DFT results

formula & symmetry & system & method & remark & result \\
\hline
unterminated amorphous Al$_{2}$O$_{3}$ & - & one impact of a neutral 35 eV Ar atom, polar angle 0°, aim offset 0.1 Å from the middle of the largest open gap between the top atoms, incoming line 0.60 Å from O (1.6 Å below top) and 1.78 Å from Al (1.7 Å below top), 0 K substrate, depths below the host's highest atom, negative above it & r²SCAN molecular dynamics & one trajectory, not a mean; a learned potential made the glass & potential energy gained by the system at time 1 fs -0.03 eV; potential energy gained by the system at time 6 fs 0.14 eV; potential energy gained by the system at time 11 fs 1.81 eV; potential energy gained by the system at time 16.1 fs 8.48 eV; potential energy gained by the system at time 18.3 fs 10.85 eV; potential energy gained by the system at time 23 fs 11.16 eV \\
H_i near the m-ZrO$_{2}$(001)/a-SiO$_{2}$ interface & - & depth of 1.5 Å in amorphous SiO$_{2}$ from interface 1, 1 O neighbor(s) in charge state +1, 1 Si neighbor(s) in charge state -1 & r2SCAN & one site in one model; a metastable level in HSE06; includes a wider rearrangement of the stack; the H stays a proton, with its electrons on the stack's own atoms; the same calculation in HSE06 missed its lab check & thermodynamic transition level ε(0/-1) referenced to the valence band maximum of monoclinic ZrO$_{2}$ 2.64 eV \\
uncovered (110) surface of GeO$_{2}$ with the rutile structure & - & ordered monolayer of the thiol C4H10S (R-SH → RS* + H*, R = butyl, H* on a surface anion) & BEEF-vdW on rev-vdW-DF2 geometries & not checked against measurements; sensitive to the slab's thickness; a small difference, which magnifies errors; at one density or more, not every molecule is bonded to the surface; at one density or more, protons moved, so the layer isn't quite the equation's product & differential reaction energy per molecule from 3.74 to 4.20 molecules/nm² (negative = favorable) -2.1 eV \\
atomic S on the stepped Ir(211) surface & - & 1.4 S atoms/nm², most stable site & BEEF-vdW on rescaled rev-vdW-DF2 geometries & the same calculation in rev-vdW-DF2 missed its lab check on pure metals & ΔE$_{ads}$ for H$_{2}$S(g) + * → S* + H$_{2}$(g) (negative if exothermic) -2.29 eV \\
hydroxylated ZnO(10$\bar{1}$0) surface of wurtzite with 3.0 terminal OH, 3.0 bridging OH and 3.0 H$_{2}$O molecules per nm² & - & surface Zn atom (bonded to 4 O, and to O of the adsorbate; 1.3 Å below the adsorbate-free surface's top heavy atom) beside reacted hexafluoroacetylacetone (enol) (split into C5HF6O2 (on Zn) and H (on O)), surface concentration Γ = 0.75 nm⁻² & HSE06 ΔSCF on r²SCAN+rVV10 geometries & its lab check passed, but had no case like this; its calibration, in a metal, may not carry over; other products may be lower & binding energy E$_{b}$ of the zinc 2p3/2 level with respect to the vacuum level of the surface without adsorbates (calibrated to one measured line) 1026.21 eV \\
bare W(110) & - & C atom (in CH3; bonded to 3 H, and to 3 W of the surface) of the adsorbed product of the step NMe2* → NMe* + CH3* (earlier: NMe2 is adsorbed alone), coverage 0.88 per nm² & PBEsol ΔSCF on r²SCAN+rVV10 geometries & its lab check passed, but had no case like this; the product may have lower forms & C 1s core-level binding energy relative to E$_{F}$ (calibrated against one experimental peak) 284.58 eV \\
ferroelectric LiNbO3 & R3c & vanadium (V, which isn't a vacancy) on Nb's site & r²SCAN with HSE06 band edges & less sure for a partly filled d or f shell; the host's gap is unsure; this method missed its lab check & (3-/2-) charge transition level above the VBM 4.35 eV; (3-/2-) charge transition level below the CBM 0.68 eV \\
As dangling bond (backed by two Ga and one Al) with added OH near the interface of Al2O3 on As-terminated GaAs(001) & - & 1.0 Å deep in GaAs, measured from interface 2, its As-terminated (001) bottom face adjoining Al$_{2}$O$_{3}$ & r2SCAN & one site in one model; shallow levels aren't counted; a lower structure may be missing; the passivant also bonds to other atoms & defect charge q stable over the whole GaAs bandgap 0.00 e \\